Computed values

In the lab, Nb5Si3 (P63/mcm) shows a density of 7.05 g/cm³ (hexagonal, stabilized by carbon, nitrogen and boron). r2SCAN+rVV10 gives Mn5Si3-type pentaniobium trisilicide a volumetric mass density of 7.05 g cm⁻³, an energy relative to competing phases of 108 meV/atom, a cohesive energy (E_coh) of 6.66 eV/atom and a DOS at EF of 0.52 per eV per atom.
r2SCAN+rVV10 gives InSn₂Bi [I4̄2d, No. 122] a volumetric mass density of 6.32 g cm⁻³, an energy relative to competing phases of 101 meV/atom, a cohesive energy (E_coh) of 2.95 eV/atom and a DOS at EF of 0.11 per eV per atom.
DFT-r2SCAN predicts that BaLaGaO4 [P212121] has a volumetric mass density of 6.33 g cm⁻³, an energy relative to competing phases of -19 meV/atom and a cohesive energy (E_coh) of 5.87 eV/atom.
DFT-r2SCAN gives SrZnB2O5 [P-1] a volumetric mass density of 4.02 g cm⁻³, an energy relative to competing phases of 72 meV/atom and a cohesive energy (E_coh) of 5.85 eV/atom.
DFT-r2SCAN gives Pd₃Sb₂S₂ [C2/m, No. 12] a volumetric mass density of 7.31 g cm⁻³, an energy relative to competing phases of 92 meV/atom, a cohesive energy (E_coh) of 3.69 eV/atom and a DOS at EF of 0.29 per eV per atom.
r2SCAN+rVV10 gives Pd₂Bi₃Se [P3̄m1, No. 164] a volumetric mass density of 10.23 g cm⁻³, an energy relative to competing phases of 99 meV/atom, a cohesive energy (E_coh) of 3.44 eV/atom and a DOS at EF of 0.41 per eV per atom.
DFT-r2SCAN predicts that Cu32C [Pm-3m] (no spin) has a volumetric mass density of 9.05 g cm⁻³, a cohesive energy (E_coh) of 3.92 eV/atom and a DOS at EF of 0.329 per eV per atom.
r2SCAN+rVV10 predicts that PrAgSb₂ [P4/nmm, No. 129] has a volumetric mass density of 7.93 g cm⁻³, an energy relative to competing phases of -70 meV/atom and a DOS at EF of 0.20 per eV per atom.
DFT-r2SCAN gives Cu2HgO4 [P-1] a volumetric mass density of 7.07 g cm⁻³, an energy relative to competing phases of 79 meV/atom and a cohesive energy (E_coh) of 3.29 eV/atom.
DFT-r2SCAN gives Ag8PdGa7O16 [C2/m] a volumetric mass density of 7.32 g cm⁻³, an energy relative to competing phases of 14 meV/atom and a cohesive energy (E_coh) of 4.17 eV/atom.
DFT-r2SCAN gives Ag4SnP10 [R3m] a volumetric mass density of 4.71 g cm⁻³, an energy relative to competing phases of 5 meV/atom, a cohesive energy (E_coh) of 3.31 eV/atom and a DOS at EF of 0.02 per eV per atom.
r2SCAN+rVV10 predicts that Cd₂ZnSe₃ [Cc, No. 9] has a volumetric mass density of 5.56 g cm⁻³, an energy relative to competing phases of 5 meV/atom and a cohesive energy (E_coh) of 2.83 eV/atom.
DFT (LDA) predicts that Zr₆FeBi₂ [P6̄2m, No. 189] has a volumetric mass density of 9.03 g cm⁻³, an energy relative to competing phases of -43 meV/atom and a DOS at EF of 1.03 per eV per atom.
DFT-r2SCAN predicts that ScInS₃ [Cmc2₁, No. 36] has a volumetric mass density of 3.53 g cm⁻³, an energy relative to competing phases of 45 meV/atom and a cohesive energy (E_coh) of 4.48 eV/atom.
DFT-r2SCAN gives Mg₃Al₄Mo(HPO₄)₄(PO₄)₄·8H₂O [P1, No. 1] a volumetric mass density of 2.58 g cm⁻³, an energy relative to competing phases of 43 meV/atom and a cohesive energy (E_coh) of 4.84 eV/atom.
As measured, CaZnSiO4·H2O (Cc) has a density of 3.33 g/cm³ (clinohedrite, specific gravity of mineral). DFT-r2SCAN gives clinohedrite (CaZnSiO₄·H₂O) a volumetric mass density of 3.35 g cm⁻³, an energy relative to competing phases of -11 meV/atom and a cohesive energy (E_coh) of 5.00 eV/atom.
DFT-r2SCAN gives KAuCd₂ [R3m, No. 160] a volumetric mass density of 6.23 g cm⁻³, an energy relative to competing phases of 32 meV/atom, a cohesive energy (E_coh) of 1.83 eV/atom and a DOS at EF of 0.39 per eV per atom.
DFT-r2SCAN predicts that Nb3Mo3Al2 [Pmm2] (no spin) has a volumetric mass density of 7.95 g cm⁻³, a cohesive energy (E_coh) of 5.66 eV/atom and a DOS at EF of 0.933 per eV per atom.
r2SCAN+rVV10 gives SrMo2O5(SeO3)2 [P-1] a volumetric mass density of 4.40 g cm⁻³, an energy relative to competing phases of -4 meV/atom and a cohesive energy (E_coh) of 5.04 eV/atom.
DFT-r2SCAN gives Hf2CSb [P63/mmc] a volumetric mass density of 11.76 g cm⁻³, an energy relative to competing phases of 25 meV/atom and a DOS at EF of 0.43 per eV per atom.
r2SCAN+rVV10 predicts that Mo2TeSe3 [P21/m] has a volumetric mass density of 6.99 g cm⁻³, an energy relative to competing phases of 14 meV/atom and a cohesive energy (E_coh) of 4.40 eV/atom.
DFT-r2SCAN predicts that Ge₅F₁₂ [P2₁/c, No. 14] has a volumetric mass density of 3.83 g cm⁻³, an energy relative to competing phases of -1 meV/atom and a cohesive energy (E_coh) of 4.08 eV/atom.
DFT-r2SCAN gives Si₂BP [I4̄2d, No. 122] a volumetric mass density of 2.68 g cm⁻³, an energy relative to competing phases of 36 meV/atom and a cohesive energy (E_coh) of 4.93 eV/atom.
DFT-PBEsol gives LuSiB [P-6m2] a volumetric mass density of 8.66 g cm⁻³, an energy relative to competing phases of -4 meV/atom and a DOS at EF of 0.15 per eV per atom.
r2SCAN+rVV10 gives cadmium tetrabromoaluminate [Pc, No. 7] a volumetric mass density of 3.92 g cm⁻³, an energy relative to competing phases of -3 meV/atom and a cohesive energy (E_coh) of 3.07 eV/atom.
DFT-r2SCAN gives Mg₄NiRh₃ [R3̄m, No. 166] a volumetric mass density of 6.66 g cm⁻³, an energy relative to competing phases of 9 meV/atom, a cohesive energy (E_coh) of 3.87 eV/atom and a DOS at EF of 0.45 per eV per atom.
DFT-PBEsol gives Zr₅C₃As₂ [R3̄m, No. 166] a volumetric mass density of 6.96 g cm⁻³, an energy relative to competing phases of 8 meV/atom and a DOS at EF of 0.62 per eV per atom.
DFT-r2SCAN predicts that Zr₅CuIn₃ [P6̄2m, No. 189] has a volumetric mass density of 7.43 g cm⁻³, an energy relative to competing phases of 36 meV/atom, a cohesive energy (E_coh) of 4.73 eV/atom and a DOS at EF of 0.82 per eV per atom.
As measured, ZrSe2 (P-3m1) has a density of 5.48 g/cm³ (hexagonal) and a cohesive energy of 5.09 eV per atom (heats of formation). r2SCAN+rVV10 gives 1T-ZrSe2 [P-3m1] a volumetric mass density of 5.37 g cm⁻³, an energy relative to competing phases of -129 meV/atom and a cohesive energy (E_coh) of 5.35 eV/atom.
DFT-r2SCAN gives YIrSn [Pnma, No. 62] a volumetric mass density of 10.43 g cm⁻³, an energy relative to competing phases of -73 meV/atom, a cohesive energy (E_coh) of 5.72 eV/atom and a DOS at EF of 0.47 per eV per atom.
r2SCAN0 predicts that Lu₈Y₇MoO₂₄ [P3̄m1, No. 164] has a volumetric mass density of 7.25 g cm⁻³ and an energy relative to competing phases of 111 meV/atom.
DFT-r2SCAN predicts that ZnSnSbP [Cc, No. 9] has a volumetric mass density of 5.24 g cm⁻³, an energy relative to competing phases of 27 meV/atom and a cohesive energy (E_coh) of 2.83 eV/atom.